DFT results

At the r2SCAN+rVV10 level, the etch step HF(g) → F (on 1 Mo) + H (on 2 Mo) (HF splitting its H-F bond, starting over Mo and S) on monolayer MoS2, with one top S in 16 missing (A<sub>cell</sub> = 1.40 nm²) (remark: charges from the smooth valence density) shows a total Bader charge of the gas-derived atoms at the transition state of -0.49 e and a sum of the Bader charges of the atoms from the gas phase (products adsorbed) of -0.95 e. At the scalar-relativistic r2SCAN level, the gallium–arsenic neutral-atom pair in isolation (stationary Ga atom bombarded by As at the stated lab energy, classical treatment, repulsive wall only, lowest state found) (remark: not checked against measurements) shows a nuclear stopping cross-section ε<sub>n</sub> at an incident energy of 207 eV of 381 eV Å², a nuclear stopping cross-section ε<sub>n</sub> at an incident energy of 622 eV of 727 eV Å², a nuclear stopping cross-section ε<sub>n</sub> at an incident energy of 2075 eV of 1370 eV Å² and a nuclear stopping cross-section ε<sub>n</sub> at an incident energy of 6224 eV of 2110 eV Å². At the rev-vdW-DF2 on r2SCAN+rVV10 geometries level, the reaction Si-N + HF → Si-F + H-N of one molecule with one Si-N bond in amorphous Si2N2O (at one 1.75 Å bond picked as typical, with the attacked Si bonded to 2 O and 2 N, and the leaving N to 3 Si at angles of 131° and 132° to the bond) (remark: barely checked against measurements; a learned potential made the glass; probably about 0.2 eV too low, to judge by coupled cluster on molecules) shows a relative TS energy ΔE<sub>TS</sub> (w.r.t. the gas-phase reactant and guest-free glass) of 1.25 eV and an E<sub>act</sub> with respect to the molecule's most favorable state next to the bond of 1.51 eV. At the optB88-vdW//rev-vdW-DF2 level, the reaction of adsorbed NH with adsorbed O to give adsorbed OH and adsorbed N on the Al-terminated (110) surface of Al<sub>3</sub>Ta (remark: not checked against measurements) shows a reaction energy for separately adsorbed reactants and products of 1.04 eV. At the r2SCAN+rVV10 level, the band of the O-C stretch of CH3 bonded to O (mixed with the Si-O stretch of O bonded to C and Si; skeletal bend at Si bonded to four O; 8 modes per cell) on (101) facet of SiO<sub>2</sub> (α-cristobalite) terminated by OCH<sub>3</sub> at an areal density of 4.9 nm⁻² (1.6 nm² per periodic cell) (remark: not checked against measurements) shows an infrared intensity per cell for polarization perpendicular to the surface of 560 km/mol. According to PBEsol on HSE06 geometries, Al on Si's site next to interstitial Cr in diamond cubic Si [Fd-3m] (charge 0, spin 5/2, about C3v symmetry, nucleus: Si with 4 Si at 2.32 to 2.41 Å and 1 Cr at 2.50 Å, 2.5 Å from the atom with the most spin, mean of 3 alike) has an integrated spin magnetization in the atom's Voronoi volume of 0.119 electrons. According to optB88-vdW//rev-vdW-DF2, the bond scission of adsorbed WO<sub>2</sub>I<sub>2</sub> that gives WOI<sub>2</sub>* and O* on tungsten (110) (remark: this method puts whole depositions too far uphill) has a reaction energy for separately adsorbed reactants and products of -0.34 eV. According to DFT-PBEsol, aluminum atoms randomly occupying yttrium lattice sites in Al<sub>2</sub>Y [Fd-3m] (5.9 defects per 100 lattice sites, i.e. 18% of the Y sublattice) has a typical Y–Y nearest-neighbor distance of 3.39 Å, a typical interatomic distance from yttrium to the closest aluminum atom of 3.14 Å and a typical Al–Al nearest-neighbor distance of 2.72 Å.